4H-silicon carbide, substitutional vanadium impurity at the silicon site paired with a substitutional sulfur impurity at the carbon site, 4H polytype, charge 0, spin 3/2, on the quasi-cubic site of C and the quasi-cubic site of Si, about Cs symmetry, nucleus: Si with 4 C at 1.83 to 1.93 Å, 2.68 Å from the atom with the most spin | hybrid DFT (HSE06) | net spin within the atom's Voronoi cell 0.032 electrons | integrated s spin density inside the atomic PAW sphere 0.002 electrons | atomic p spin population ρ_p (PAW sphere) 0.002 electrons | N_d↑ − N_d↓ in the atom's PAW sphere 0.009 electrons
B1 magnesium oxide, V_O–Ti_Mg pair, charge 0, spin 1, about C4v symmetry, nucleus: Mg with 6 O at 2.09 to 2.11 Å, 3.07 Å from the atom with the most spin, mean of 4 alike | DD-PBE0 on HSE06 geometries (remark: the isotropic part lacks core polarization) | isotropic hyperfine constant a(²⁵Mg) -0.28 MHz | anisotropic ²⁵Mg hyperfine coupling constant b (A∥ = a + 2b) -0.14 MHz